Simulation summary

Randomly distributed Sc vacancies in scandium trialuminide (space group #221) (Sc-site fraction 12%, overall site fraction 2.9/100) was studied in DFT-PBEsol, where its shortest distance from Sc to the nearest Sc equals 4.00 Å, its shortest distance from Sc to the nearest Al equals 2.82 Å and its shortest distance from Al to the nearest Al equals 2.74 Å.